Task: estimate the r2SCAN+U result for YFeF6 (space group R-3).
Answer: nearest neighbours (Fe–F) 1.94 Å and nearest neighbours (Y–F) 2.18 Å

Q: What does r2SCAN give for Mg (space group R-3m)?
A: The nearest neighbours (Mg–Mg) is 3.16 Å.